orthorhombic Hf2ZrAlN (space group #36) / r2SCAN / formation enthalpy: -1.07 eV per atom
monoclinic Mg2Hf2Pt3 (space group #8) / rev-vdW-DF2 / DOS within ~0.4 eV of EF: 0.376 states/eV per atom
BaCuBi (space group P-6m2), (11-20) surface, 11.6 Å film / PBEsol / γ_surf: 0.69 J m-2
orthorhombic LaCrS3 (010) (space group #62), film 3.8 angstroms in thickness / r2SCAN / valence band maximum below the vacuum level: 5.27 eV
B2 CoAl (space group Pm-3m), Cr substituting for Co, 1 in 16 / PBEsol+DMFT / largest lasting magnetic moment of any d shell in the paramagnetic regime: 2.833 μ_B / largest equal-time local magnetic moment of any d shell: 3.172 μ_B
Na3PoF (space group Pm-3m), neutral F vacancy, 40-atom cell, from the pure elements / HSE06 (remark: doubtful: it includes the strain energy of another functional's geometry) / formation enthalpy: 6.12 eV
trigonal KAgZrF6 (space group #149) / AK13 / calculated maximum bandgap in the neighbourhood of the Fermi energy: 4.878 eV / calculated ε(lowest unoccupied) − ε(highest occupied): 4.878 eV
orthorhombic Cd4ZrTiO8 (space group #17) / HLE17 / photon energy at which the absorption coefficient reaches 10 μm⁻¹: 3.397 eV / R at 589 nm: 13.88 % / RI at 589 nm: 2.188 / k at 589 nm: 0.000 / RI at 193 nm: 1.927 / k at 193 nm: 1.151
Sc2Sb2Se3S3 (space group Pm) / r2SCAN+rVV10 / mean atomic volume: 24.9 Å3/atom
tetragonal SrPdRhGe2 (space group #129), neutral Rh-site vacancy (VRh), 30-site supercell, all Δμ = 0 relative to the elemental phases / rev-vdW-DF2 (remark: doubtful: it includes the strain energy of another functional's geometry) / formation enthalpy: 1.96 eV
trigonal MgZn2SSe2 (11-20) (space group #156), film 4.0 angstroms in thickness / HSEsol / calculated bandgap energy: 3.60 eV
monoclinic Cd2Hg2STe3 (010) (space group #8), film 4.5 angstroms in thickness / PET-OMAD-S (machine-learned potential) / γ_surf: 0.17 J m-2
orthorhombic MnFe3Co (space group #44) / r2SCAN (remark: doubtful: the result may owe much to the strain of another method's geometry) / net magnetization: 2.51 μB/atom
hexagonal Ti3Co2Au3 (space group #189), Cd substitutional on Au (CdAu), substitution level 1/9 / optB88-vdW / DOS within ~0.4 eV of EF: 0.738 states/eV per atom
trigonal Hf3Zr3VBi2 (space group #157), neutral vanadium self-interstitial, 27-site supercell, all Δμ = 0 relative to the elemental phases / r2SCAN / formation enthalpy: 2.72 eV
tetragonal SrPd2Au4 (space group #139) / r2SCAN / lattice constant a: 7.029 Å / cell parameter along the c axis: 5.432 Å
orthorhombic YGeBi (001) (space group #63), film 12.4 angstroms in thickness / HSE06 / DOS within ~0.2 eV of EF: 0.412 states/eV per atom
orthorhombic Li5Y3 (space group #38) / PBEsol / density: 2.582 g/cm^3 / average distance from each atom to its closest neighbor: 3.092 Å / lattice constant a: 5.154 Å / b-axis length: 7.166 Å / cell parameter along the c axis: 10.50 Å / average distance from Li to its 12 nearest neighbors: 3.298 Å
monoclinic Tl2Cu2HfSe4 (010) (space group #12), film 7.7 angstroms in thickness / HSE06 / average distance from each atom to its closest neighbor: 2.583 Å / distance between the top and bottom atomic planes of the slab: 6.548 Å / shortest interatomic distance d_min: 2.368 Å
orthorhombic Nb6Mn5Ru (space group #71), neutral Nb-site vacancy (VNb) (next to 6 Mn, 6 Nb and 2 Ru), supercell of 24 atoms / PBEsol / DOS within ~0.4 eV of EF: 0.756 states/eV per atom
tetragonal Ta4MoCr (110) (space group #123), film 6.7 angstroms in thickness / r2SCAN+rVV10 / work function: 4.81 eV
tetragonal Ca2PdNi3As4 (space group #115), neutral Ni-site vacancy (VNi) (4-fold site), 30-site supercell, all Δμ = 0 relative to the elemental phases / BEEF-vdW (remark: doubtful: it includes the strain energy of another functional's geometry) / formation enthalpy: 0.57 eV
inverse perovskite Sr3GeO (100) (space group #62), film 14.2 angstroms in thickness / PBEsol / E_vac − E_CBM: 1.85 eV
tetragonal Al2SiTe (110) (space group #122), film 6.3 angstroms in thickness / r2SCAN+SOC / valence band maximum below the vacuum level: 5.17 eV
Ag2PdF4, thin (010)-oriented layer, roughly 9 angstroms thick, using the ordered phase's crystallographic axes / PBEsol / valence band maximum below the vacuum level: 5.93 eV
tetragonal Mn14FeCo (space group #123), neutral Mn-site vacancy (VMn) (site 4 of 5), supercell of 32 atoms / PBEsol (remark: doubtful) / DOS within ~0.4 eV of EF: 1.361 states/eV per atom / spin polarization near EF: 8.21 % / total spin moment per cell: 1.628 μ_B / highest spin moment of any atom: 1.405 μ_B
orthorhombic ZrAuInSn (space group #47), neutral antisite Zr on the Sn sublattice (ZrSn), 32-site supercell, all Δμ = 0 relative to the elemental phases / r2SCAN / formation enthalpy: -0.54 eV
tetragonal ordered MgS0.5Se0.5 (110) (space group #122), film 12.3 angstroms in thickness / HSE06 / γ_surf: 0.54 J m-2
hexagonal Zr3PdAu2Zn3 (10-10) (space group #189), film 19.3 angstroms in thickness / PBEsol / γ_surf: 1.98 J m-2
cubic TiCu2Ga (110) (space group #225), film 8.4 angstroms in thickness / HSE06 / DOS within ~0.2 eV of EF: 0.366 states/eV per atom
rhombohedral ZrCoSiGe (space group #160), As substitutional on Si (AsSi), dopant: As, 25% / BEEF-vdW / DOS within ~0.4 eV of EF: 0.552 states/eV per atom
CaHg, (110) film, about 10 Å thick, with Zn for the outermost Hg / PBEsol+D3 / DOS within ~0.2 eV of EF: 0.793 states/eV per atom